rhombohedral La2Rh3Zn (R-3m)
functional: PET-MAD-S 1.6 (machine-learned potential)
E_form: -0.75 eV atom⁻¹

monoclinic CaZnSn (C2/m)
functional: optB88-vdW
remark: doubtful: it includes the strain energy of another functional's geometry
E_form: -0.51 eV atom⁻¹

monoclinic Hf5Se (C2/m)
functional: DFT-r2SCAN
E_form: -0.20 eV atom⁻¹

TiNbAu (P-3m1)
functional: DFT-r2SCAN
E_form: -0.27 eV atom⁻¹

tetragonal SrIr2In2 (I4/mmm)
functional: BEEF-vdW
E_form: -0.31 eV atom⁻¹

hexagonal HfAuZn (P-6m2)
functional: MS0
E_form: -0.52 eV atom⁻¹

In2Ga2PSb3 (Cm)
functional: DFT (LDA)
E_form: -0.15 eV atom⁻¹

orthorhombic PtRuCuAl3 (Pmm2)
functional: DFT-r2SCAN
E_form: -0.29 eV atom⁻¹

Zr4PdHg (P4/mmm)
functional: DFT-r2SCAN
E_form: -0.36 eV atom⁻¹

Si2STe2Se (Cm)
functional: r²SCAN+rVV10
E_form: -0.33 eV atom⁻¹

rhombohedral CuInSi2O6 (R32)
functional: DFT-PBEsol
E_form: -1.87 eV atom⁻¹

cubic RuPdGaAl (F-43m)
functional: MACE-MPA-0 (machine-learned potential)
E_form: -0.63 eV atom⁻¹